| Formula | System | Theory | Result |
|---|---|---|---|
| SnGeH | 2D slab, H → Br in the outermost H layer | PBE | mean NN distance 2.503 Å; vertical distance between the top and bottom atoms 9.217 Å; distance from a substituted site to the nearest host atom in the film 2.506 Å |
| zinc-blende tin carbide(1 1 0) | 3.6 Å film with H-terminated surfaces | PBE | calculated energy gap 2.89 eV |